Simulation summary

r2SCAN+rVV10 predicts that the FeSn2(100)/ZnO(10-10) interface (remark: this method failed a lab check: work of separation) has a work of separation of 1.74 J/m².
r2SCAN+rVV10 predicts that Fm-3m SrF2(111) on R-3m Cs2O(0001) has a work of separation of 0.229 J/m², a shortest distance across of 3.51 Å and an interface dipole of 0.321 eV.
r2SCAN+rVV10 predicts that the SnO2(100)/GaAs(110) interface has a work of separation of 1.00 J/m², a shortest distance across of 1.86 Å and an interface dipole of 0.780 eV.
r2SCAN+rVV10 predicts that the NaBr(100)/LiI(100) interface, fit 2 has a work of separation of 0.173 J/m², a shortest distance across of 2.65 Å and an interface dipole of -0.370 eV.
r2SCAN+rVV10 predicts that the monoclinic Al2O3(100)/LiF(100) interface has a work of separation of 1.31 J/m², a shortest distance across of 1.98 Å and an interface dipole of 1.38 eV.
r2SCAN+rVV10 predicts that the VN(100)/MnGa(001) interface has a work of separation of 3.35 J/m² and a shortest distance across of 1.98 Å.
r2SCAN+rVV10 predicts that F-43m AlAs(110) on R-3 ZnSnF6(01-12) has a work of separation of 0.930 J/m², a shortest distance across of 1.75 Å and an interface dipole of -1.56 eV.
r2SCAN+rVV10 gives the Nb3Te(110)/rhombohedral Ga2O3(01-12) interface (remark: this method failed a lab check: work of separation) a work of separation of 3.33 J/m².